Rb₂TlKH₄ (space group Cmmm) (lattice parameters set to CsRb₂KH₄ values) was studied in PET-OMAD-S (machine-learned potential), where its lowest optical phonon at the zone centre (negative if imaginary) equals -178.2 cm⁻¹.
CaGeIn4Se8 (space group R3m) (on the lattice of CaGeIn4S8) was studied in r2SCAN (remark: doubtful: a control may not isolate what it is meant to, or may not be quite as described), where its lowest optical phonon at the zone centre (negative if imaginary) equals 26.31 cm⁻¹.